Calculated properties

| Compound | Functional | Remark | Energy relative to anatase [meV per atom] |
|---|---|---|---|
| rutile TiO2 | WC | doubtful: it includes the strain energy of another functional's geometry | 11.43 |